Computed values

At the rev-vdW-DF2 level, the reaction Ru(Me-amd)2* → Ru(Me-amd)* + Me-amd* on Al-terminated RuAl(100) (Me-amd: N,N'-dimethylacetamidinate) (remark: the saddle has no imaginary mode on a rigid slab; the saddle is mainly another motion than the bond's breaking) shows a Ru-N bond length in the transition state (breaking bond) of 3.08 angstrom, a net QTAIM charge on the adsorbate in the transition state of -2.53 e and a ZPE difference between transition state and initial state of -0.05 eV.
According to rev-vdW-DF2, the reaction Ru(CH3NC(CH2)NCH3)* → Ru* + CH3NC(CH2)NCH3* on Ru(10-11) has a Ru-N bond length in the transition state (breaking bond) of 2.61 angstrom, a magnitude of the imaginary frequency at the transition state in the rigid-slab approximation of 251 cm^-1, a net QTAIM charge on the adsorbate in the transition state of -0.80 e and a ZPE difference between transition state and initial state of -0.04 eV.